Calculated properties

AlO (No. 44) ((010) plane strained biaxially by -1%) was studied in LAK, where its volume equals 14.5 Å³/atom.
Within PET-OMat-S (machine-learned potential), BaCa2GaO4F (No. 140) ((001) plane strained biaxially by -1%) is found to have a volume of 14.0 Å³/atom.
Within PET-OMAD-S (machine-learned potential), ordered Be2ZnSe2.5Te0.5 (No. 156) ((0001) plane strained biaxially by +0.5%) is found to have a volume of 19.7 Å³/atom.
Within HISS+SOC, Sc2TaC2 (No. 15) ((001) plane strained biaxially by -1%) is found to have a volume of 14.1 Å³/atom.
ordered Cd0.75Zn0.25S0.5Te0.5 (No. 160) was studied in Stillinger-Weber (force field), where its volume equals 27.8 Å³/atom.
HfZr3Mo2Si4 (Amm2) (-1% biaxial strain in the (001) plane) was studied in r2SCAN meta-GGA, where its volume equals 16.8 Å³/atom.
cubic double perovskite Sr2AlNbO6 ((001) plane strained biaxially by -1.5%) was studied in r2SCAN meta-GGA, where its volume equals 11.6 Å³/atom.
Within r2SCAN meta-GGA, ordered Zr0.5Ti0.5PdCuAl (No. 115) (uniaxial strain ∥ [001]: +2.25%) is found to have a volume of 15.1 Å³/atom.